Calculated properties

- AlN(0001), with OH on three in four of the top Al atoms and H2O on the rest, O atom (in a molecule with no bond to the surface; bonded to 3 H; donating 3 H bonds to O) of intact adsorbed H2O, coverage 1.00 per nm²: r²SCAN+rVV10 (remark: the slab has an unscreened polarization field; the surface is metastable, as it has a lower form) minimum bond distance r$_{min}$(O–H) 1.02 Å, maximum O–H bond length 1.11 Å, shortest donated H···O hydrogen-bond length 1.32 Å, height above the topmost non-hydrogen atom of the adsorbate-free surface 1.5 Å